Computed values

r2SCAN run on monoclinic intermetallic ScPtZn3 (P2_1/m) finished: interband ε2 (0.5 eV) = 24, interband ε2 (0.75 eV) = 39, interband ε2 (1 eV) = 40, interband ε2 (1.25 eV) = 47, interband ε2 (1.5 eV) = 42, interband ε2 (2 eV) = 22
r2SCAN run on orthorhombic intermetallic La3Ni8Zn3 (Immm) finished: interband ε2 (3 eV) = 13, interband ε2 (5 eV) = 6.7
r2SCAN run on monoclinic SrPt2GeSb (P2_1/m) finished: interband ε2 (0.5 eV) = 55, interband ε2 (0.75 eV) = 41, interband ε2 (1 eV) = 31, interband ε2 (1.25 eV) = 23, interband ε2 (1.5 eV) = 20, interband ε2 (2 eV) = 11
r2SCAN run on rhombohedral intermetallic SrMgAu4Al2 (R-3m) finished: interband ε2 (0.5 eV) = 86, interband ε2 (0.75 eV) = 64, interband ε2 (1 eV) = 39, interband ε2 (1.25 eV) = 27, interband ε2 (1.5 eV) = 20, interband ε2 (2 eV) = 14
r2SCAN run on Pt4Cu15Au (P4/mmm) finished: interband ε2 (0.5 eV) = 28, interband ε2 (0.75 eV) = 35, interband ε2 (1 eV) = 41, interband ε2 (1.25 eV) = 28, interband ε2 (1.5 eV) = 24, interband ε2 (2 eV) = 17
r2SCAN run on Y2Pt9Sb (P4/mmm) finished: interband ε2 (3 eV) = 19, interband ε2 (5 eV) = 9.7
r2SCAN run on orthorhombic intermetallic TiZnInGa (Pmmm) finished: interband ε2 (3 eV) = 16, interband ε2 (5 eV) = 15
r2SCAN run on orthorhombic CuPtPSe2 (Cmc2_1) finished: interband ε2 (0.5 eV) = 2.3, interband ε2 (0.75 eV) = 8.0, interband ε2 (1 eV) = 13, interband ε2 (1.25 eV) = 16, interband ε2 (1.5 eV) = 15, interband ε2 (2 eV) = 19
r2SCAN run on tetragonal intermetallic Zr2VAg (P4/mmm) finished: interband ε2 (0.5 eV) = 72, interband ε2 (0.75 eV) = 46, interband ε2 (1 eV) = 31, interband ε2 (1.25 eV) = 25, interband ε2 (1.5 eV) = 23, interband ε2 (2 eV) = 20
r2SCAN run on hexagonal intermetallic TmCuAl (P-62m) finished: interband ε2 (0.5 eV) = 47, interband ε2 (0.75 eV) = 37, interband ε2 (1 eV) = 30, interband ε2 (1.25 eV) = 24, interband ε2 (1.5 eV) = 24, interband ε2 (2 eV) = 17
r2SCAN+U run on tetragonal strontium iron zirconium oxide Sr2FeZrO6 (P4/mmm) finished: interband ε2 (0.5 eV) = 2.1, interband ε2 (0.75 eV) = 2.6, interband ε2 (1 eV) = 2.1, interband ε2 (1.25 eV) = 0.84, interband ε2 (1.5 eV) = 1.0, interband ε2 (2 eV) = 1.6
r2SCAN run on tetragonal intermetallic Ru2Rh9Pt (P4/mmm) finished: interband ε2 (3 eV) = 17, interband ε2 (5 eV) = 4.0
r2SCAN run on orthorhombic intermetallic SrYAl (Cmcm) finished: interband ε2 (0.5 eV) = 23, interband ε2 (0.75 eV) = 27, interband ε2 (1 eV) = 22, interband ε2 (1.25 eV) = 19, interband ε2 (1.5 eV) = 15, interband ε2 (2 eV) = 14
r2SCAN run on hexagonal zirconium ruthenium arsenide ZrRuAs (P-62m) finished: interband ε2 (0.5 eV) = 36, interband ε2 (0.75 eV) = 33, interband ε2 (1 eV) = 29, interband ε2 (1.25 eV) = 26, interband ε2 (1.5 eV) = 22, interband ε2 (2 eV) = 24
r2SCAN run on tetragonal intermetallic TiNi2ZnAl4 (I4/mmm) finished: interband ε2 (0.5 eV) = 39, interband ε2 (0.75 eV) = 39, interband ε2 (1 eV) = 25, interband ε2 (1.25 eV) = 24, interband ε2 (1.5 eV) = 22, interband ε2 (2 eV) = 18
r2SCAN run on Sc3AgC (Imma) finished: interband ε2 (3 eV) = 12, interband ε2 (5 eV) = 7.7
r2SCAN run on hexagonal Hf4ZnC2As (P-6m2) finished: interband ε2 (3 eV) = 12, interband ε2 (5 eV) = 9.0
r2SCAN run on hexagonal Zr4BiSbAs2 (P-6m2) finished: interband ε2 (3 eV) = 17, interband ε2 (5 eV) = 9.2
r2SCAN run on Zr2Zn3Ga3 (Pmmm) finished: interband ε2 (0.5 eV) = 13, interband ε2 (0.75 eV) = 12, interband ε2 (1 eV) = 11, interband ε2 (1.25 eV) = 11, interband ε2 (1.5 eV) = 14, interband ε2 (2 eV) = 19
r2SCAN run on LaNi4Si4 (I4/m) finished: interband ε2 (3 eV) = 15, interband ε2 (5 eV) = 11
r2SCAN run on tetragonal intermetallic Y2MgGa (P4/mmm) finished: interband ε2 (0.5 eV) = 37, interband ε2 (0.75 eV) = 22, interband ε2 (1 eV) = 33, interband ε2 (1.25 eV) = 41, interband ε2 (1.5 eV) = 31, interband ε2 (2 eV) = 18
r2SCAN run on tetragonal intermetallic Pt2CoAl (I4/mmm) finished: interband ε2 (3 eV) = 16, interband ε2 (5 eV) = 6.7
r2SCAN run on tetragonal intermetallic ScZr2Cu2 (P4/mbm) finished: interband ε2 (3 eV) = 9.0, interband ε2 (5 eV) = 6.1
r2SCAN run on tetragonal intermetallic Y2Pd3AuGa4 (P-4m2) finished: interband ε2 (0.5 eV) = 102, interband ε2 (0.75 eV) = 50, interband ε2 (1 eV) = 32, interband ε2 (1.25 eV) = 20, interband ε2 (1.5 eV) = 14, interband ε2 (2 eV) = 9.2